Calculated properties

evGW0 gives zirconium pyrophosphate [Pnnm] a computed band gap E_g of 8.2 eV.